Simulation summary

We ran rev-vdW-DF2 on CH₂CCHCHCHCHCHCH adsorbed on Al-terminated theta-CuAl₂(001) and found that its closest C(ads)–Al(surf) contact is 2.00 Å and its r_max(C–C), adsorbate-internal bonds is 1.52 Å. When an ordered monolayer of the alcohol C12H26O (R-OH → RO* + H*, R = dodecyl, H* on a surface anion) on bare (111) surface of Cu₂O (surface density 3.23 molecules per nm², 1 in each cell) is calculated with r2SCAN+rVV10 on rev-vdW-DF2 geometries (remark: not checked against measurements; a non-stoichiometric surface may be more stable; protons moved, so the layer isn't quite the equation's product; includes a rearrangement of the surface), the SAM formation energy per molecule vs the unfunctionalized surface and gas-phase precursor (negative if exothermic) is -2.15 eV. When one He atom in a-InGaZnO₄ is calculated with r2SCAN+rVV10 (remark: not checked against measurements; a learned potential made the glass), the energy of solution at the energetically preferred site (w.r.t. the free gas, negative means bound, median of 5 model cells) is 0.24 eV and the dissolution energy at the most favorable site including zero-point energy (referenced to the free gas, negative for binding, median across 5 cells) is 0.29 eV. When the gas-phase ion-pair formation e⁻ + AlMe3(NH3) → AlMe3⁻ + NH3⁺ + e⁻ is calculated with ωB97M-V//ωB97X-D3(BJ) (remark: not checked against measurements), the Eth (thermochemical, 0 K) is 11.28 eV. We ran r2SCAN+rVV10 on a free-standing (001) film of 6 cation layers cut from monoclinic (P21/c) ZrO2 (with 1 NH3 taken up on each face per 27 Å² cell) (remark: not checked against measurements; sensitive to the arrangement of H; the k-mesh can miss a band edge) and found that its Eea relative to the bulk conduction-band edge (mean of both sides) is 2.37 eV. We ran rev-vdW-DF2//r2SCAN+rVV10 on the etch step (*N)SiF3 + HF(g) + NH3(g) → *NH + NH3(g) + SiF4(g) (HF breaking the last Si-N back bond, with NH3 as the proton's relay; once the site has reacted with 2 HF) on amorphous Si3N4 with 4.3 F and 4.3 NH per nm² (at the Si that starts bonded to F at 1.57, F at 1.58, F at 1.58 and N at 1.67 Å, whose 1.67 Å bond breaks, 1.16 nm² cell) (remark: not checked against measurements; its edge-sharing tetrahedra may be unusually reactive; one patch of a glass that a learned potential made; one site of one small amorphous model; the surface is metastable, as it has a lower form) and found that its E(separated products) − E(separated reactants) is -0.45 eV, its reaction energy ΔEr (free reactants to adsorbed products, desorption excluded) is -1.03 eV and its ΔE_des for removal of both gas-phase products is 0.59 eV. When an oxygen–zirconium divacancy in hafnium zirconate (Pc) (polar orthorhombic phase, Hf and Zr in alternate (001) planes, charge -3, spin 1/2, on the O site with 1 Hf and 2 Zr at a mean 2.11 Å, about C1 symmetry, nucleus: Zr with 6 O at 2.00 to 2.28 Å, with the most spin) is calculated with r2SCAN on HSE06 geometries, the CQ(⁹¹Zr) is -37.4 MHz and the Voronoi spin population of the atom is 0.291 electrons. When gaseous ReO2Cl (name: chlorodioxorhenium) is calculated with ωB97M-V//ωB97X-D3(BJ), the ΔE_elec(triplet − singlet) is 0.40 eV.